Calculated properties

Within LAK on r2SCAN geometries, magnesium-doped AlP (F-43m) with a dopant concentration of 3.8×10²⁰ atoms/cm³ (1.56% of the aluminum replaced) (periodic neutral impurities, r2SCAN lattice of the undoped host, spin-orbit coupling neglected) (remark: the same calculation in HSE06 missed its lab check) is found to have an optical effective mass of the holes of 0.798 m_e and a unscreened plasma energy of 0.811 eV.
Cl_C-Si_C in 4H-SiC (4H polytype, charge +2, Cs symmetry, local vibrational mode: the highest of 2, in a phonon gap) was studied in r2SCAN (remark: its lab check passed, but had no case like this), where its isotope shift of the harmonic wavenumber (³⁰Si in place of ²⁸Si at the defect's Si) equals -11.0 cm-1.
Within LAK on r2SCAN geometries, an O atom (bonded to 1 In and 3 Ga; 2.83 Å from the defect) at an O vacancy holding one H (charge +1; as H on metal; the missing O was bonded to 2 In and 1 Ga; nearest metals Ga at 1.9 Å, In at 2.7 Å, Ga at 3.0 Å, Ga at 3.2 Å and In at 3.2 Å) in amorphous In-Ga oxide (In:Ga = 1:2) (remark: such values missed their lab check; a learned potential made the glass) is found to have a quadrupole coupling C_Q of ¹⁷O of -1.96 MHz.
Within a mean-field microkinetic model on RPBE//rev-vdW-DF2 (worse than guessing on published processes), thermal ALD of TiSi2 on Si-terminated C49-TiSi2(021) (axes a < c < b) from Ti(N(CH3)2)3Cp, then SiCl4, then H2 (doses: 10 Pa for 2 s then 100 Pa for 10 s then 100 Pa for 10 s, with 5 s purges) (remark: this model missed its lab check; the model has no sink for the precursor's carbon, so any that stays limits growth; no growth of TiSi2; that may be false, as this functional puts deposition too far uphill) is found to have a net Si growth per cycle (400 °C) of 0.00 atoms/nm² and a net Ti growth per cycle (400 °C) of 0.00 atoms/nm².
An N atom (in C4H12N2Sb; bonded to 2 C and Sb, and to Hf of the surface; one of 2 alike) of the adsorbed product of the step O-H* + Sb(NMe2)3 → O-Sb(NMe2)2* + HNMe2 on hydroxylated m-HfO2(-111) with terminal and bridging OH coverages of 2.3 and 2.3 nm⁻² (adsorbate coverage of 0.76 per nm²) was studied in r2SCAN on r2SCAN+rVV10 geometries (remark: the product may have lower forms; less sure, as electrons probably drifted into a level that the hole pulls down), where its Bader charge of N (with the core hole, counting its charge) equals -1.19 e and its adsorbate's gain of Bader electrons with the core hole (which overstates the charge transfer) equals 0.22.
Mo interstitial in a-Al3O3N (charge state q = +2, arithmetic mean over cells) was studied in r2SCAN (remark: a learned potential made the glass), where its Bader charge of Mo (at the transition state of migration) equals 1.30 e, its net spin moment (at the transition state of migration) equals 4 μB, its distance from Mo to its nearest atom (at the transition state of migration) equals 2.05 Å and its strain energy of the glass (at the transition state of migration) equals 5.33 eV.
Within rev-vdW-DF2//r2SCAN+rVV10, the reaction Ga* + 3 F* + 3 HBr(g) → GaBr3(g) + 3 HF(g) at the added Ga atom (originally bonded to 6 F) on GaF3(01-12) + 1 GaF3 unit (2.01 nm² slab cell) (remark: r2SCAN+rVV10 missed its lab check on which materials etch) is found to have an overall reaction energy per atom removed of 0.63 eV.
Antisite disorder in MoSi2 (space group I4/mmm) (long-range order parameter 0.50, where 1 is ordered and 0 random, begun with parallel moments) was studied in PBEsol (remark: run without spin, though such a defect may be magnetic; the lattice partly rebuilt itself on relaxing; a cell changed shape, which a film might not allow; relaxed without spin), where its rough share of the projected density of states at the Fermi level (on Mo) equals 82 % and its rough share of the projected density of states at the Fermi level (on Si) equals 18 %.
Within ωB97M-V/SMD//B3LYP-D4, the first transition state in the aqueous oxidation of the Si-C bond of Si(OSiH3)2(OH)-CH3 (a cluster model of a low-k organosilicate) by peracetic acid (3 further explicit waters, etchant at 1 mol/L, multistep oxidation; at this point: Si-O forms and 3 H transfers) is found to have a Si-C Wiberg bond order (bond to the leaving group) of 0.77, an intrinsic atomic orbital charge on the central Si of 1.76 e, an intrinsic atomic orbital charge on the leaving C of -0.92 e and a Si-O Wiberg bond order (forming bond) of 0.39.
antipolar Pbca-HfO2 with 6.25% of the host cations replaced by indium and 1.56% of the oxygen sites left vacant to compensate (+2% biaxial strain relative to the polar phase's (111) plane, lowest-energy orientation for this phase, one Hf30In2O63 SQS cell) was studied in HSE06 on r2SCAN+rVV10 geometries (remark: not checked against measurements), where its theoretical band gap (counting any defect levels) equals 5.40 eV.
Migration of the nitrogen interstitial in zinc-blende InP (space group F-43m, No. 216) (path: the lowest for long-range travel, charge +1) was studied in HSE06 (remark: a change of spin could lower the barrier; a rival form or path lies close; the same calculation in r2SCAN missed its lab check), where its lowest principal value of the saddle's elastic dipole less the ground state's orientation average (positive if it expands the crystal) equals -5.4 eV, its middle principal value of the saddle's elastic dipole less the ground state's orientation average (positive if it expands the crystal) equals -2.0 eV and its highest principal value of the saddle's elastic dipole less the ground state's orientation average (positive if it expands the crystal) equals 4.6 eV.
the reaction RuCl2(CO)3* → RuCl(CO)3* + Cl* on Ru/Si-terminated CsCl-type RuSi(110) precovered with 5.1 Cl per nm² (slab cell with a surface area of 0.97 nm²) was studied in rev-vdW-DF2 (remark: the surface itself rearranges; the layer rearranges into a higher form than its reference, and a lower one may exist), where its Ru-Cl distance in the transition state (breaking bond) equals 3.15 Å, its magnitude of the transition state's imaginary frequency (rigid slab) equals 86 cm-1, its net Bader charge on the adsorbate in the transition state equals -0.62 e and its zero-point correction to the forward barrier equals -0.02 eV.
Within HSE06 on r2SCAN geometries, a Zn atom (bonded to 5 O; 3.72 Å from the defect) at an O vacancy (charge +2; the missing O was bonded to 4 In; nearest metals In at 2.3 Å, In at 2.7 Å, In at 2.7 Å, In at 2.8 Å and In at 3.4 Å) in amorphous indium-zinc oxide (5:1 In:Zn) (remark: such values missed their lab check; a learned potential made the glass) is found to have a quadrupole coupling C_Q of ⁶⁷Zn of 12.3 MHz.
O vacancy in the vicinity of the a-Al2O3/a-HfO2 interface (5.0 Å into the amorphous Al2O3 from interface 1, total charge +2, reaction: H in the O vacancy + H on a nearby anion → the vacancy + H2) was studied in HISS (remark: one path at one site in one model; the vacancy has moved by the end; not checked against measurements), where its reverse barrier equals 0.35 eV and its reaction energy (final less initial state) equals 0.90 eV.
Within HSE06-D3(BJ)//r2SCAN+rVV10, the reaction Si3H8(g) → SiH(SiH3)2* + H* (dissociative adsorption; SiH(SiH3)2 goes to the Sn atom and H to the Ge atom) at neighbouring atoms of two dimers in one row (bare Ge and bare Sn) on clean Ge(001)-2×1 (2.56 nm² cell) (remark: r2SCAN+rVV10 missed its lab check on barriers; a state with two lone dangling bonds may have a lower, spin-polarized form) is found to have an activation barrier (from the adsorbed state) of 0.91 eV, a transition-state energy (relative to the separated reactants) of -0.15 eV, a reverse barrier of 1.57 eV and an overall barrier (largest rise from any state to a later one) of 0.91 eV.
Within PBEsol on HSE06 geometries, the S_O defect in wurtzite ZnO (charge +1, spin 1/2, about C1 symmetry, nucleus: Zn with 3 O at 1.93 to 1.94 Å and 1 S at 2.28 Å, 2.28 Å from the atom with the most spin, the higher in isotropic coupling's size of 2 such) (remark: this charge is never the stable one; not fully relaxed; probably depends on the cell's size; sensitive to the k-mesh) is found to have a quadrupole coupling eQVzz/h of ⁶⁷Zn of 18.5 MHz and a net spin on the atom (in its Voronoi cell) of 0.016 electrons.